First-principles data

When AlGaAg2Se4 [I-4, No. 82] is calculated with r2SCAN+rVV10 and r2SCAN, the elastic stiffness constant C11 is 80.4 GPa, the elastic stiffness constant C12 is 54.8 GPa, the elastic stiffness constant C13 is 54.4 GPa, the elastic stiffness constant C33 is 69.4 GPa, the elastic stiffness constant C44 is 15.6 GPa and the elastic stiffness constant C66 is 26.0 GPa. We ran r2SCAN + SOC on valence-band holes in TaCaO2N [Pmc2_1, No. 26] and found that its Seebeck coefficient S at T = 300 K and doping concentration 1e+18 cm⁻³ is 661 uV/K, its Seebeck coefficient S at T = 300 K and doping concentration 1e+19 cm⁻³ is 463 uV/K, its Seebeck coefficient S at T = 300 K and doping concentration 1e+20 cm⁻³ is 264 uV/K and its Seebeck coefficient S at T = 300 K and doping concentration 1e+21 cm⁻³ is 64 uV/K.